In6YZr5 (001) [Immm, #71], thickness t = 13.4 Å by HSE06 (remark: doubtful: it includes the strain energy of another functional's geometry) -> surface energy σ 1.43 J/m²
Mo2Ti (0001) [P-3m1, #164], thickness t = 8.3 Å by HSE06 (remark: doubtful: it includes the strain energy of another functional's geometry) -> surface energy σ 3.64 J/m²
In2NTi2 (11-20) [R-3m, #166], thickness t = 7.8 Å by PBEsol -> surface energy σ 1.50 J/m²
LiSn3BiTe5 [R3m], (11-20) surface, 4.4 Å film by PBEsol -> surface energy σ 0.26 J/m²
CoGaZr4 (101) [P4/mcc, #124], thickness t = 8.3 Å by r2SCAN+rVV10 (remark: doubtful: it includes the strain energy of another functional's geometry) -> surface energy σ 1.99 J/m²
Sr2GaNbO6 [I4/m], (100) surface, 11.1 Å film by PBEsol -> surface energy σ 1.24 J/m²
CoGeZr2 (001) [P2_1/m, #11], thickness t = 13.7 Å by r2SCAN -> surface energy σ 1.77 J/m²
HgS2Sn (10-10) [P-3m1, #164], thickness t = 12.6 Å by r2SCAN -> surface energy σ 0.29 J/m²
GePdY2 (010) [P2_1/m, #11], thickness t = 12.8 Å by HSE06 (remark: doubtful: it includes the strain energy of another functional's geometry) -> surface energy σ 1.32 J/m²
Hf2Ni2Ti (001) [Immm, #71], thickness t = 4.2 Å by PET-OMat-S (machine-learned potential) -> surface energy σ 1.88 J/m²
CaN2Ta (10-10) [R-3m, #166], thickness t = 9.1 Å by HSE06 (remark: doubtful: it includes the strain energy of another functional's geometry) -> surface energy σ 2.12 J/m²
AlBNb4 (101) [P4/mcc, #124], thickness t = 5.8 Å by vdW-DF2 (remark: doubtful: it includes the strain energy of another functional's geometry) -> surface energy σ 2.14 J/m²
ordered Ba0.5Ca0.5 (101) [P4/nmm, #129], thickness t = 8.3 Å by WC (remark: doubtful: it includes the strain energy of another functional's geometry) -> surface energy σ 0.44 J/m²
CoPd (10-10) [P-3m1, #164], thickness t = 9.1 Å by PET-OMat-S (machine-learned potential) -> surface energy σ 1.58 J/m²
Ir5Pt [P4/mmm], (110) surface, 5.8 Å film by r2SCAN -> surface energy σ 2.92 J/m²
Pd2Pt8Rh (001) [C2/m, #12], thickness t = 11.9 Å by PBEsol -> surface energy σ 2.22 J/m²
Ba4InZn2 (10-11) [R-3m, #166], thickness t = 4.9 Å by vdW-DF (remark: doubtful: it includes the strain energy of another functional's geometry) -> surface energy σ 0.61 J/m²
AlCu3La2 (10-10) [P6_3/mmc, #194], thickness t = 4.8 Å by r2SCAN+SOC (remark: doubtful: it includes the strain energy of another functional's geometry) -> surface energy σ 0.97 J/m²
Ca6IrSr2 (111) [Fm-3m, #225], thickness t = 13.0 Å by PET-MAD-S 1.6 (machine-learned potential) -> surface energy σ 0.37 J/m²
NiZnAs [P4/nmm], (001) surface, 11.0 Å film by PBEsol -> surface energy σ 1.02 J/m²
Ge3LaPt (100) [P2/m, #10], thickness t = 4.2 Å by PBEsol -> surface energy σ 1.07 J/m²
PtCu3 [I4/mmm], (100) surface, 3.7 Å film by MEAM (force field) -> surface energy σ 1.63 J/m²
CaIn7Ir2 (100) [I4/mmm, #139], thickness t = 9.1 Å by MS0 (remark: doubtful: it includes the strain energy of another functional's geometry) -> surface energy σ 0.91 J/m²
AgGaSc (11-20) [P6_3/mmc, #194], thickness t = 4.4 Å by PBEsol -> surface energy σ 1.37 J/m²
CMo2N3Nb2 (110) [P2/m, #10], thickness t = 5.1 Å by PET-MAD-S 1.6 (machine-learned potential) -> surface energy σ 2.09 J/m²
O4Sr2Zr (010) [Pbam, #55], thickness t = 10.2 Å by MACE-MPA-0 (machine-learned potential) -> surface energy σ 1.06 J/m²
PuNiC2 [Amm2], (010) surface, 6.8 Å film by PET-OMat-S (machine-learned potential) -> surface energy σ 1.89 J/m²
Br2Cs2I4Nb (001) [C2/m, #12], thickness t = 13.1 Å by r2SCAN -> surface energy σ 0.05 J/m²
Cu2PdPt8 (001) [C2/m, #12], thickness t = 11.8 Å by PET-OMAD-S (machine-learned potential) -> surface energy σ 2.07 J/m²
ordered CdSe0.5Te0.5 (100) [Pmn2_1, #31], thickness t = 6.7 Å by LDA -> surface energy σ 0.44 J/m²
RuSeSn (100) [P2_1/c, #14], thickness t = 11.8 Å by MS1 (remark: doubtful: it includes the strain energy of another functional's geometry) -> surface energy σ 0.81 J/m²
BrKO3 (11-20) [R3m, #160], thickness t = 5.9 Å by PBEsol -> surface energy σ 0.16 J/m²